First-principles data

compound  symmetry  experiment  functional  remark  result
Mn2HfO6  P-31m  -  hybrid DFT (HSE06)  -  theoretical minimum direct band gap 3.76 eV
NaOH·H$_2$O  No. 61  -  hybrid DFT (HSE06)  -  theoretical minimum direct band gap 6.27 eV
zinc metaborate  No. 148  ZnB2O4 (phase not stated): density 4.2 g/cm³ (single crystal)  hybrid DFT (HSE06)  -  theoretical minimum direct band gap 7.14 eV; crystallographic density D$_x$ 4.26 g/cm³; formation energy ΔE$_{cp}$ relative to the most competing phases 98 meV/atom
Sn2Nb2O7  C2/c  -  hybrid DFT (HSE06)  -  theoretical minimum direct band gap 2.02 eV
gadolinium oxycarbonate  No. 62  -  hybrid DFT (HSE06)  -  theoretical minimum direct band gap 5.93 eV
PbHg6As2S2F6  P3m1  -  DFT (r2SCAN)  -  theoretical minimum direct band gap 1.81 eV
CuPt-ordered GaAlAs$_2$  -  -  HSE06+D3  -  theoretical minimum direct band gap 1.93 eV; theoretical E$_g$^SOC 1.82 eV; crystallographic density D$_x$ 4.63 g/cm³; formation energy ΔE$_{cp}$ relative to the most competing phases 4 meV/atom
zinc germanium nitride  No. 115  ZnGeN2 (Pna21): band gap 3.4 eV (photoluminescence)  hybrid DFT (HSE06)  -  theoretical minimum direct band gap 2.51 eV; crystallographic density D$_x$ 6.11 g/cm³
KAcMnWO$_6$  No. 7  -  hybrid DFT (HSE06)  -  theoretical minimum direct band gap 3.27 eV; crystallographic density D$_x$ 7.54 g/cm³; formation energy ΔE$_{cp}$ relative to the most competing phases 35 meV/atom
Cu$_2$WMoO$_8$  No. 1  -  hybrid DFT (HSE06)  -  theoretical minimum direct band gap 3.46 eV
AuScW$_2$O$_8$  No. 15  -  hybrid DFT (HSE06)  -  theoretical minimum direct band gap 2.57 eV
Li$_5$AlH$_2$F$_6$  No. 212  -  hybrid DFT (HSE06)  -  theoretical minimum direct band gap 6.77 eV
Ca$_2$P$_2$Se$_6$  No. 14  -  hybrid DFT (HSE06)  -  theoretical minimum direct band gap 3.24 eV; theoretical E$_g$^SOC 3.22 eV; crystallographic density D$_x$ 4.02 g/cm³; formation energy ΔE$_{cp}$ relative to the most competing phases -77 meV/atom
LiBe$_2$InTe$_4$  No. 31  -  hybrid DFT (HSE06)  -  theoretical minimum direct band gap 2.29 eV; crystallographic density D$_x$ 4.98 g/cm³; formation energy ΔE$_{cp}$ relative to the most competing phases 42 meV/atom
KNd$_2$CuS$_4$  No. 63  -  hybrid DFT (HSE06)  4f levels left out  theoretical minimum direct band gap 1.90 eV
thallium gallium telluride  No. 15  TlGaTe2 (I4/mcm): band gap 1.2 eV (indirect)  hybrid DFT (HSE06)  -  theoretical minimum direct band gap 0.91 eV; theoretical E$_g$^SOC 0.69 eV